- single Cu adatom on the Al_0.75Mg_0.25 top layer of Al(111): r2SCAN+rVV10 (remark: the added element's arrangement is assumed) distance to the nearest Al atom (at its lowest site) 2.35 Å, height above the clean surface's outermost atom (at its lowest site) 1.20 Å, magnitude of its Hirshfeld spin moment (at its lowest site) 0.00 μB